[TASK] C8H6N2O2Te4 in P-1, at 2 GPa: density of states within about 0.4 eV of the Fermi level = 0.052 states/eV per atom